r2SCAN-L predicts that FeRuAl<sub>6</sub> in Pmn2<sub>1</sub>, No. 31 (remark: doubtful: it includes the strain energy of another functional's geometry) has an enthalpy of mixing ΔH<sub>mix</sub> from the P42/mnm end members FeAl<sub>3</sub> and RuAl<sub>3</sub> of 5.902 meV atom⁻¹.